{"formula": "GeIn4STe6", "sg": "P-3m1", "case": "in the unit cell of GeSc4STe6", "xc": "rVV10", "lowest optical phonon at the zone centre (negative if imaginary) [cm⁻¹]": -64.58}
{"formula": "CF5NS2", "sg": "P-1", "case": "external pressure of 3 GPa", "xc": "HSE06+D3(BJ)", "lowest optical phonon at the zone centre (negative if imaginary) [cm⁻¹]": 50.95}
{"formula": "Sc8Zr2ZnHg", "sg": "I4/mmm", "case": "-2% uniaxial deformation along [110]", "xc": "PET-OMAD-S (machine-learned potential)", "lowest optical phonon at the zone centre (negative if imaginary) [cm⁻¹]": 59.73}
{"formula": "ordered Cd0.125Zn0.875S", "sg": "P3m1", "xc": "PBEsol", "lowest optical phonon at the zone centre (negative if imaginary) [cm⁻¹]": 29.02, "mean lattice thermal conductivity at 300 K [W/(m K)]": 14.76, "lattice thermal conductivity across the c axis at 300 K [W/(m K)]": 16.94, "mean lattice thermal conductivity at 300 K with a single isotope of each element [W/(m K)]": 16.16}
{"formula": "Zr3S4Te2", "sg": "P3m1", "xc": "LDA", "lowest optical phonon at the zone centre (negative if imaginary) [cm⁻¹]": 23.59}
{"formula": "In4BAs2PSb2", "sg": "Cm", "case": "-0.8% biaxial strain in the (001) plane", "xc": "PBEsol", "lowest optical phonon at the zone centre (negative if imaginary) [cm⁻¹]": 27.88}
{"formula": "PbO2", "sg": "C2/m", "case": "+1% uniaxial deformation along [010]", "xc": "PBEsol", "lowest optical phonon at the zone centre (negative if imaginary) [cm⁻¹]": 73.07}
{"formula": "MnAlSn", "sg": "I4mm", "xc": "HISS", "lowest optical phonon at the zone centre (negative if imaginary) [cm⁻¹]": 170.7}
{"formula": "MnCo3", "sg": "R-3m", "case": "in the unit cell of RuCo3", "xc": "SevenNet-l3i5 (machine-learned potential)", "lowest optical phonon at the zone centre (negative if imaginary) [cm⁻¹]": 75.18}
{"formula": "HfNbTi2N4", "sg": "Cmmm", "xc": "PBEsol", "lowest optical phonon at the zone centre (negative if imaginary) [cm⁻¹]": 103.2}
{"formula": "MgTiZnPt", "sg": "F-43m", "xc": "PBEsol", "lowest optical phonon at the zone centre (negative if imaginary) [cm⁻¹]": 103.7, "electron-phonon coupling constant λ": 0.448, "electrons' mean free path at 300 K [nm]": 10.64}
{"formula": "Y2SiAlC", "sg": "P4/mmm", "xc": "PBEsol", "lowest optical phonon at the zone centre (negative if imaginary) [cm⁻¹]": 92.69}
{"formula": "BaAg2VS4", "sg": "I222", "xc": "r²SCAN", "lowest optical phonon at the zone centre (negative if imaginary) [cm⁻¹]": 33.07}
{"formula": "AgNiP", "sg": "F-43m", "xc": "PBEsol", "lowest optical phonon at the zone centre (negative if imaginary) [cm⁻¹]": 152.0, "electron-phonon coupling constant λ": 0.549, "electrons' mean free path at 300 K [nm]": 4.116}
{"formula": "Cu2InGaSe4", "sg": "I-4", "case": "+2% uniaxial deformation along [110]", "xc": "SevenNet-0 (machine-learned potential)", "lowest optical phonon at the zone centre (negative if imaginary) [cm⁻¹]": 48.34}
{"formula": "Cs2NaInBr4", "sg": "P2/m", "xc": "HSE06", "lowest optical phonon at the zone centre (negative if imaginary) [cm⁻¹]": 19.87}
{"formula": "HfRhPdSn", "sg": "F-43m", "xc": "HSE06", "lowest optical phonon at the zone centre (negative if imaginary) [cm⁻¹]": 51.08}
{"formula": "LaYCuZn", "sg": "P4mm", "xc": "N12", "lowest optical phonon at the zone centre (negative if imaginary) [cm⁻¹]": 96.09}
{"formula": "orthorhombic B19 TiNi", "xc": "EAM (force field)", "remark": "doubtful: it relaxed to a cell whose proportions differ from the given one's by over 8%", "lowest optical phonon at the zone centre (negative if imaginary) [cm⁻¹]": 59.75}
{"formula": "ordered AlP0.2Sb0.8", "sg": "R3m", "case": "external pressure of 4.5 GPa", "xc": "r²SCAN", "lowest optical phonon at the zone centre (negative if imaginary) [cm⁻¹]": 38.94, "mean lattice thermal conductivity at 300 K [W/(m K)]": 26.69, "lattice thermal conductivity across the c axis at 300 K [W/(m K)]": 29.09, "mean lattice thermal conductivity at 300 K with a single isotope of each element [W/(m K)]": 27.11}
{"formula": "La2ScAlO6", "sg": "P-6m2", "xc": "r2SCAN+D3(BJ)-ATM", "lowest optical phonon at the zone centre (negative if imaginary) [cm⁻¹]": -71.31, "mean electronic relative permittivity": 3.555, "long-wavelength refractive index (mean over directions)": 1.885}
{"formula": "MgB2O4", "sg": "Cccm", "xc": "r²SCAN", "lowest optical phonon at the zone centre (negative if imaginary) [cm⁻¹]": 86.96, "mean electronic relative permittivity": 2.828, "long-wavelength refractive index (mean over directions)": 1.682, "measured": "MgB2O4 (phase not stated): refractive index 1.605 (at 589 nm, least principal value)"}
{"formula": "PdNi3Si4", "sg": "Amm2", "xc": "PBEsol", "lowest optical phonon at the zone centre (negative if imaginary) [cm⁻¹]": 122.6, "electron-phonon coupling constant λ": 0.254, "electrons' mean free path at 300 K [nm]": 12.40}
{"formula": "Ca4BiTe2Br", "sg": "I4/mmm", "xc": "PBEsol", "lowest optical phonon at the zone centre (negative if imaginary) [cm⁻¹]": 48.70}